When ZrHf2Al4 in I4/mmm is calculated with SG4, the ΔH_f is -0.4 eV/atom.

We ran rVV10 on C₉H₃Cl₂NO₂S in #15 and found that its ΔH_f is -0.2 eV/atom.

When Pd3Ni5 in P4/mmm is calculated with PET-OMat-S (machine-learned potential), the ΔH_f is 0.0 eV/atom.

When Rh5InAl4 in P4/mmm is calculated with r²SCAN+SOC, the ΔH_f is -1.0 eV/atom.

When Y₂In₂Ge₂N in #139 is calculated with PET-OMAD-S (machine-learned potential), the ΔH_f is -0.4 eV/atom.

When CsRbAgSb in #11 is calculated with rSCAN (remark: doubtful: it includes the strain energy of another functional's geometry), the ΔH_f is -0.5 eV/atom.

We ran WC on MgNi2 in Fd-3m and found that its ΔH_f is -0.2 eV/atom. In experiments on MgNi2 (P63/mmc), the formation enthalpy is -13.5 kcal/mol (298 K).

When TiRuNi₃Ga₃ in #38 is calculated with OFR2 (remark: doubtful: it includes the strain energy of another functional's geometry), the ΔH_f is -0.4 eV/atom.

We ran DFT-PBEsol on B₄P₃As in #160 and found that its ΔH_f is -0.3 eV/atom.

We ran rev-vdW-DF2 on HfTiPt2S8 in P2/m and found that its ΔH_f is -1.0 eV/atom.

When V₄IrNi₃ in #166 is calculated with DFT-PBEsol, the ΔH_f is -0.1 eV/atom.

When Ag₂HgSiSe₃Te in #8 is calculated with DFT-HSE06, the ΔH_f is -0.3 eV/atom.

We ran DFT-PBEsol on BaOsGeO₆ in #162 and found that its ΔH_f is -1.7 eV/atom.

We ran SCAN on Cd2HgSe2Te in P3m1 and found that its ΔH_f is -0.5 eV/atom.

When Mg2La3In in Cmmm is calculated with DFT-PBEsol, the ΔH_f is -0.2 eV/atom.

We ran SevenNet-0 (machine-learned potential) on AgZn₂GaO₄ in #40 and found that its ΔH_f is -1.3 eV/atom.

When Na2ZnSnCl6 in R3 is calculated with DFT-HSE06 (remark: doubtful: it includes the strain energy of another functional's geometry), the ΔH_f is -1.4 eV/atom.

We ran SevenNet-0 (machine-learned potential) on Ti₃Cu₂In₃ in #189 and found that its ΔH_f is -0.2 eV/atom.

We ran rVV10 on C₄H₆As₁₀ in #14 and found that its ΔH_f is 0.5 eV/atom.

When Mn₃Fe₂IrSi₆ in #12 is calculated with r²SCAN-L, the ΔH_f is -0.3 eV/atom.

We ran DFT-r2SCAN on CsK₂MnSe₄ in #121 and found that its ΔH_f is -1.0 eV/atom.

When AuSb in #11 is calculated with DFT-r2SCAN (remark: doubtful: it includes the strain energy of another functional's geometry), the ΔH_f is 0.0 eV/atom.

We ran DFT (LDA) on MnNiSi₄ in #123 (remark: doubtful: it includes the strain energy of another functional's geometry) and found that its ΔH_f is -0.4 eV/atom.

When Sr₂CuGe in #160 is calculated with DFT-r2SCAN, the ΔH_f is -0.4 eV/atom.

We ran PET-OMat-S (machine-learned potential) on EuAg₂GeSi in #107 and found that its ΔH_f is -0.4 eV/atom.

When Co2TiSi2 in I4/mmm is calculated with DFT-PBEsol, the ΔH_f is -0.7 eV/atom.

We ran DFT-PBEsol on RuCo₂Pt₅Ni₂ in #10 and found that its ΔH_f is 0.0 eV/atom.

When Na₃P in #221 is calculated with WC, the ΔH_f is -0.2 eV/atom. As measured, Na3P (Na3As type, P63/mmc) has a formation enthalpy of -32 kcal/mol.

When c-Zr₃N₄ is calculated with DFT-r2SCAN, the ΔH_f is -1.8 eV/atom.

We ran DFT-PBEsol on NaAg₂LaP₂ in #164 and found that its ΔH_f is -0.7 eV/atom.

We ran rVV10 on Fe₃SnTe₂ in #194 and found that its ΔH_f is 0.1 eV/atom.

When Sb₈S₉ in #166 is calculated with PET-MAD-S 1.6 (machine-learned potential) (remark: doubtful: it includes the strain energy of another functional's geometry), the ΔH_f is -0.2 eV/atom.